Simulation summary

- N/CoSi2(111) (Si-Co-Si trilayer termination) at 0.9 N nm⁻², from the clean surface, reaction N(g) → N(surface), in-plane supercell area: 1.10 nm2: RPBE//r2SCAN+rVV10 (remark: not checked against measurements; a rebuilt layer, which a real surface needn't reach; r2SCAN+rVV10's magnetism here may be an artefact) avg. reaction energy, zero to current coverage -4.68 eV